SCAN+rVV10 run on HgMgTe4Zn2 (I-4, No. 82) finished: direction-averaged hole mass mh (harmonic mean) = 0.204 m_0
HSE06 run on CaInMg (P-62m, No. 189), (10-10) surface, 6.9 Å film (remark: doubtful) finished: electronic DOS in a window of about ±0.2 eV centered on the Fermi energy = 0.608 states/eV per atom
r²SCAN+D3(BJ) run on CaO3Sn2 (Pnma, No. 62), substitutional nitrogen impurity at the oxygen site (N_O) (site 2 of 2), 4.17% N finished: computed largest gap near EF = 1.121 eV, computed energy gap between occupied and unoccupied states = 0.397 eV
r²SCAN+rVV10 run on HgS4Zn3 (Pmn21, No. 31), substitutional copper impurity at the zinc site (Cu_Zn) (site 1 of 2), 1 in 12 finished: computed largest gap near EF = 1.308 eV, computed energy gap between occupied and unoccupied states = 0.000 eV
PBEsol run on CN2NbZr2 (I4/mmm, No. 139), neutral antisite nitrogen on the carbon sublattice (N_C), 30-atom cell finished: electronic DOS in a window of about ±0.4 eV centered on the Fermi energy = 0.322 states/eV per atom
PBEsol run on InPd2Th2 (P4/mbm, No. 127) finished: V/N = 23 Å³/atom
HSE06 run on BiKP2S6 (P21, No. 4) finished: unit cell dimension a = 6.713 Å, lattice constant b = 7.697 Å, c-axis lattice parameter = 10.04 Å
PBEsol run on TiNbSb (I4mm), (100) surface, 8.8 Å film finished: work function φ = 3.8 eV
r²SCAN run on C4SiTaTi2 (P3m1, No. 156), (11-20) surface, 8.2 Å film finished: avg. NN distance rNN = 1.934 Å, slab thickness between the outermost nuclei = 6.826 Å, smallest interatomic separation = 1.781 Å
PBEsol run on Co2GeZn (P4/mmm, No. 123), (110) surface, 4.0 Å film finished: work function φ = 4.8 eV
MS-B86bl run on Na2Pb2S3 (P-1) finished: computed largest gap near EF = 1.579 eV, computed energy gap between occupied and unoccupied states = 1.579 eV
MS1 run on GeSi7Sn6 (Imm2, No. 44), neutral vacancy on the tin sublattice (V_Sn) (site 2 of 6), 28-atom cell, from the pure elements (remark: doubtful: it includes the strain energy of another functional's geometry) finished: defect formation energy = 2.1 eV